Calculated properties

compound & symmetry & case & functional & remark & result & experiment \\
\hline
dolomite MgCaC2O6 & - & - & AM05+U & doubtful & hole effective mass (harmonic mean over directions) 3.766 mₑ & - \\
InAlSb2 & P-4m2 & +4.5% shear strain between [001] and [110] & LDA & - & hole effective mass (harmonic mean over directions) 0.099 mₑ; E(ε) − E(0) 6.512 meV atom⁻¹; shear stress 1.494 GPa & - \\
YMgKN2 & P-4m2 & pressurized to 4 GPa & revPBE+SOC & doubtful & hole effective mass (harmonic mean over directions) 2.854 mₑ & - \\
Ba2CaWO6 & I4/m & +2.4% biaxial strain in the (110) plane & GLLB-SC & doubtful & hole effective mass (harmonic mean over directions) 6.187 mₑ & - \\
Bi2Te2Se & R3m & +0.8% uniaxial strain along [1-100] & PBE+D3(BJ) & - & hole effective mass (harmonic mean over directions) 0.096 mₑ; E(ε) − E(0) 0.305 meV atom⁻¹; longitudinal stress in uniaxial tension (+) or compression (−) 0.396 GPa & - \\
8H-silicon carbide & - & - & LDA & - & hole effective mass (harmonic mean over directions) 0.654 mₑ & SiC (α, hexagonal, P63mc): hole mass 1 m_e \\
LuYMg8Rb2Sb8 & C2/m & +2% equibiaxial strain in (001), other strain components zero & GGA-PBEsol & - & hole effective mass (harmonic mean over directions) 0.194 mₑ; E(ε) − E(0) 6.629 meV atom⁻¹; average in-plane stress (σxx + σyy)/2 (tensile > 0) 1.766 GPa & - \\
Al2InScO6 & P-3m1 & - & GGA-PBE & - & hole effective mass (harmonic mean over directions) 1.553 mₑ & - \\